Computed values

| Formula | Space group | Method | Result | observed |
|---|---|---|---|---|
| Cr₅Ge₃C | P6₃/mcm | r2SCAN+rVV10 | theoretical density 7.09 g cm⁻³; signed distance to the hull of all other phases (positive above) 55 meV per atom; atomisation energy per atom 4.28 eV/atom; DOS at the Fermi level 0.57 per eV per atom | - |
| ScMoO₄ | C2/m | r2SCAN meta-GGA | theoretical density 4.94 g cm⁻³; signed distance to the hull of all other phases (positive above) 50 meV per atom; atomisation energy per atom 6.31 eV/atom | - |
| Sr₃Ag₂ | P4/mbm | r2SCAN meta-GGA | theoretical density 4.58 g cm⁻³; signed distance to the hull of all other phases (positive above) 9 meV per atom; atomisation energy per atom 2.45 eV/atom; DOS at the Fermi level 0.78 per eV per atom | - |
| La2MoO6 | I-42m | r2SCAN+rVV10 | theoretical density 5.29 g cm⁻³; signed distance to the hull of all other phases (positive above) 99 meV per atom; atomisation energy per atom 6.63 eV/atom | - |
| Ni₂GaGe₃ | P4̄m2 | r2SCAN meta-GGA | theoretical density 7.46 g cm⁻³; signed distance to the hull of all other phases (positive above) 36 meV per atom; atomisation energy per atom 4.16 eV/atom; DOS at the Fermi level 0.32 per eV per atom | - |
| arsenopyrite-type rhodium diantimonide | - | r2SCAN+rVV10 | theoretical density 8.73 g cm⁻³; signed distance to the hull of all other phases (positive above) -42 meV per atom; atomisation energy per atom 4.28 eV/atom | density = 8.867 g/cm³ (arsenopyrite, 298 K) |
| La2Te | R-3m | r2SCAN+rVV10 | theoretical density 5.90 g cm⁻³; signed distance to the hull of all other phases (positive above) 179 meV per atom; atomisation energy per atom 4.71 eV/atom; DOS at the Fermi level 0.57 per eV per atom | - |
| Pb₄Sn₁₁TaTe₁₆ | Cm | r2SCAN+rVV10 | theoretical density 7.04 g cm⁻³; signed distance to the hull of all other phases (positive above) 83 meV per atom; atomisation energy per atom 3.35 eV/atom; DOS at the Fermi level 0.04 per eV per atom | - |
| Li₄Mn₃Ti₅O₁₆ | Cm | r2SCAN+U | theoretical density 3.94 g cm⁻³; signed distance to the hull of all other phases (positive above) 41 meV per atom | - |
| LiMnFeO4 | Imma | r2SCAN+U | theoretical density 4.26 g cm⁻³; signed distance to the hull of all other phases (positive above) 19 meV per atom | - |
| Cu₁₈Sc₁₇SbO₃₆ | P3̄m1 | r2SCANh | theoretical density 4.68 g cm⁻³; signed distance to the hull of all other phases (positive above) 32 meV per atom | - |
| SrHgAs₂O₇ | P1̄ | r2SCAN meta-GGA | theoretical density 5.89 g cm⁻³; signed distance to the hull of all other phases (positive above) -1 meV per atom; atomisation energy per atom 4.20 eV/atom | - |
| ordered VTe₀.₅Se₁.₅ | Pm | r2SCAN+rVV10 | theoretical density 5.89 g cm⁻³; signed distance to the hull of all other phases (positive above) 76 meV per atom; atomisation energy per atom 4.16 eV/atom; DOS at the Fermi level 0.41 per eV per atom | - |
| Ta₁₁InSi₂₄ | C2 | r2SCAN meta-GGA | theoretical density 8.77 g cm⁻³; signed distance to the hull of all other phases (positive above) 104 meV per atom; atomisation energy per atom 5.93 eV/atom; DOS at the Fermi level 0.30 per eV per atom | - |
| La₃ZnO | Imma | r2SCAN meta-GGA | theoretical density 6.56 g cm⁻³; signed distance to the hull of all other phases (positive above) 16 meV per atom; atomisation energy per atom 4.58 eV/atom; DOS at the Fermi level 0.64 per eV per atom | - |
| FeSi-type OsSi | P213 | r2SCAN meta-GGA | theoretical density 13.46 g cm⁻³; signed distance to the hull of all other phases (positive above) -2 meV per atom; atomisation energy per atom 6.73 eV/atom | density = 13.71 g/cm³ (FeSi type) |
| YO | R-3m | r2SCAN meta-GGA | theoretical density 4.82 g cm⁻³; signed distance to the hull of all other phases (positive above) 88 meV per atom; atomisation energy per atom 6.62 eV/atom; DOS at the Fermi level 0.18 per eV per atom | - |
| Li₃Ag₃Sn | R3m | r2SCAN+rVV10 | theoretical density 6.63 g cm⁻³; signed distance to the hull of all other phases (positive above) 67 meV per atom; atomisation energy per atom 2.74 eV/atom; DOS at the Fermi level 0.27 per eV per atom | - |
| CaCrF₄ | I4/mcm | DFT (PBEsol) | theoretical density 3.62 g cm⁻³ | - |
| LaPtO₃ | P2₁/c | r2SCAN meta-GGA | theoretical density 9.34 g cm⁻³; signed distance to the hull of all other phases (positive above) 50 meV per atom; atomisation energy per atom 5.82 eV/atom | - |
| Bi3InTe6 | R3m | r2SCAN+rVV10 | theoretical density 7.35 g cm⁻³; signed distance to the hull of all other phases (positive above) 11 meV per atom; atomisation energy per atom 2.83 eV/atom | - |
| NH4(HF)3F | R3c | r2SCAN+rVV10 | theoretical density 1.66 g cm⁻³; signed distance to the hull of all other phases (positive above) -8 meV per atom; atomisation energy per atom 3.41 eV/atom | - |
| CaMgTi₂O₆ | R3 | r2SCAN+U | theoretical density 3.83 g cm⁻³; signed distance to the hull of all other phases (positive above) 32 meV per atom | - |
| Hf₃Ti₇Ga₃Sb₃ | P6̄2m | r2SCAN meta-GGA | theoretical density 8.17 g cm⁻³; signed distance to the hull of all other phases (positive above) 45 meV per atom; atomisation energy per atom 4.81 eV/atom; DOS at the Fermi level 0.52 per eV per atom | - |
| LaBiOSe₂ | P4/nmm | r2SCAN+rVV10 | theoretical density 6.97 g cm⁻³; signed distance to the hull of all other phases (positive above) -6 meV per atom; atomisation energy per atom 4.95 eV/atom | - |
| Hf6FePb2 | P-62m | r2SCAN meta-GGA | theoretical density 13.37 g cm⁻³; signed distance to the hull of all other phases (positive above) -25 meV per atom; atomisation energy per atom 5.54 eV/atom; DOS at the Fermi level 0.69 per eV per atom | - |
| half-Heusler yttrium platinum antimonide | - | r2SCAN+rVV10 | theoretical density 9.55 g cm⁻³; signed distance to the hull of all other phases (positive above) -163 meV per atom; atomisation energy per atom 5.76 eV/atom | - |
| Ca₃(BO₃)As | P6₃/mmc | r2SCAN+rVV10 | theoretical density 3.16 g cm⁻³; signed distance to the hull of all other phases (positive above) -23 meV per atom; atomisation energy per atom 5.73 eV/atom | - |
| Sr₂PdO₃ | Immm | r2SCAN+rVV10 | theoretical density 6.13 g cm⁻³; signed distance to the hull of all other phases (positive above) -39 meV per atom; atomisation energy per atom 5.15 eV/atom | density = 6.06 g/cm³ (X-ray density, X-ray powder diffraction) |
| Cu₂MgIn₂S₅ | I4̄2d | r2SCAN+rVV10 | theoretical density 4.23 g cm⁻³; signed distance to the hull of all other phases (positive above) 19 meV per atom; atomisation energy per atom 3.90 eV/atom | - |
| Sc₂TaCo₅B₂ | P4/mbm | revTPSS | theoretical density 8.55 g cm⁻³; DOS at the Fermi level 0.39 per eV per atom | - |
| CuZn₂GaTe₄ | I4̄2m | r2SCAN meta-GGA | theoretical density 5.76 g cm⁻³; signed distance to the hull of all other phases (positive above) 5 meV per atom; atomisation energy per atom 2.80 eV/atom | - |